Simulation summary

Crystal  Case  Theory  Remark  Re_Ru–V_Ru pair migration barrier along [2-1-10] [eV]  Re_Ru–V_Ru pair migration barrier along [01-10] [eV]
interphase-boundary diffusion of Re along coincidence-matched Ru(0001)/Ti-terminated TiN(111)  matched at 16:13 surface cells, rotated by 13.9°, TiN strained by 0.3% and 0.3%  PBEsol  the same calculation in r2SCAN missed its lab check; an idealized interface  2.91  2.91